First-principles data

Within rev-vdW-DF2//r2SCAN+rVV10, the reaction SiH3CH3(g) → SiH3* + CH3* (dissociative adsorption; SiH3 goes to the Sn atom and CH3 to the Ge atom) at the two atoms of one dimer (bare Ge and bare Sn) on H-terminated Ge(001)-(2×1) except at the reaction site (2.56 nm² cell) (remark: r2SCAN+rVV10 missed its lab check on barriers; the saddle covers only part of the step) is found to have an activation barrier from the adsorbed state of 1.43 eV and an ETS relative to separated reactants of 1.00 eV.
A C atom (bonded to 3 H and N; C-N 1.48 Å; one of 2 alike) of intact adsorbed Hf(NEtMe)4 on amorphous InGaZnO4 with 6.9 OH per nm² (coverage 0.43 per nm²) was studied in PBEsol ΔSCF on r2SCAN+rVV10 geometries (remark: not checked against measurements; one small patch, and a learned potential made the glass; the surface is metastable, as it has a lower form; at best metastable, as a reacted form is lower), where its C 1s binding-energy shift relative to gas-phase Hf(NEtMe)4 (C bonded to 3 H and N), averaged over 4 atoms of this kind equals -0.38 eV.